| Formula | Symmetry | System | Method | Remark | Result |
|---|---|---|---|---|---|
| low-density non-crystalline InGaZnO4 (mass density 4.75 g/cm³) | - | O atom (bonded to 1 In, 1 Ga and 1 Zn; 3.60 Å from the defect) at interstitial H (charge +1; as a hydroxyl; nearest metals Ga at 2.4 Å, Zn at 2.5 Å, Zn at 2.7 Å, Zn at 2.7 Å and Zn at 3.2 Å) | r²SCAN | not checked against measurements; a learned potential made the glass; without the cell's charged background, about 0.2 eV higher per unit of positive charge; with the core hole its sign may differ | initial-state O 1s core-level shift (CLS) from the mean O binding energy in the defect-free film -0.06 eV; defect-induced initial-state shift in the O 1s binding energy of the same atom 0.09 eV |
| bare W(100) | - | one impact of a neutral 15 eV He atom, incident along the normal, on a line that passes 1.16 Å from W at the top and 1.63 Å from W at the top, slab at 0 K, at the moment of the greatest force on the projectile | r²SCAN | not checked against measurements; one trajectory, not a mean | potential energy change ΔE_pot from the resting slab and far-off projectile 11.69 eV |
| gaseous Rh(NMe2)⁻ | - | doublet, anion of: (dimethylamido)rhodium | PBE0-D3(BJ)//ωB97X-D3(BJ) | - | ΔE_elec (quartet − doublet) 0.09 eV |
| zinc-blende GeSi | F-43m, no. 216 | Zn_Si defect, modeled as ordered, q = -2 defects at 1E20/cm³, no phonon scattering by electrons or holes | r2SCAN + T-matrix and Boltzmann transport | this method missed its lab check on dopants that give free carriers; the real, disordered material conducts heat much less well | mean rate of pure mass-difference scattering of phonons by defects at 0.5 THz 0.0026 ns⁻¹; mean rate of pure mass-difference scattering of phonons by defects at 1 THz 0.046 ns⁻¹; mean rate of pure mass-difference scattering of phonons by defects at 1.5 THz 0.29 ns⁻¹; mean rate of pure mass-difference scattering of phonons by defects at 2 THz 1.5 ns⁻¹; mean rate of pure mass-difference scattering of phonons by defects at 3 THz 16 ns⁻¹; mean rate of pure mass-difference scattering of phonons by defects at 4 THz 8.5 ns⁻¹ |